DFT results

GGA-PBEsol predicts that BaBS3 [P1, no. 1] has a calculated minimum direct band gap of 1.634 eV.
PBEsol+DMFT gives L12 Mn3Ge a maximum PM-phase persistent d-shell moment of 2.836 μB and a maximum instantaneous local moment of a d shell of 3.200 μB.
HSE predicts that rubidium tantalate (RbTaO3) [R-3, no. 148] (on the lattice of KTaO3) has a lowest zone-center optical phonon frequency (negative if imaginary) of 91.85 cm-1.
GGA-PBEsol predicts that NaSr2O6I [R-3] (remark: doubtful) has an orientationally averaged effective hole mass (harmonic average) of 2.634 mₑ.
DFT-LDA predicts that BaSrSn [F-43m, no. 216] has a bulk modulus B_0 of 26 GPa.
HSE predicts that Pt3Pd3GeSi2 [P-62m, no. 189] has a mean atomic volume of 14.7 Å^3/atom.
GGA-PBEsol predicts that LiHfIrSn [F-43m, no. 216] has a mean atomic volume of 16.3 Å^3/atom.
LDA (VWN) gives MnTeF [P3m1, no. 156] (on the lattice of MnSeF) a magnetic moment of 1.40 μ_B/atom.